Simulation summary

| Compound | Symmetry | Case | Theory | Remark | Ni-C bond length (3 nearest C atoms) [angstrom] | Harmonic nickel–carbon stretch constant for the 3 closest carbon atoms [eV/Å²] | d(Ni–C) for the 4th nearest C atom [angstrom] | Spring constant along the line from nickel to the 4th closest carbon atom [eV/Å²] | Ni-Si bond length (6 nearest Si atoms) [angstrom] | Harmonic nickel–silicon stretch constant for the 6 closest silicon atoms [eV/Å²] |
|---|---|---|---|---|---|---|---|---|---|---|
| 4H-silicon carbide | P6$_{3}$mc, no. 186 | Ni$_{i}$, 4H phase, charge q = 0 | DFT-PBEsol | from a small supercell, whose images affect the defect strongly | 1.97 | 9.5 | 1.99 | 8.9 | 2.26 | 4.8 |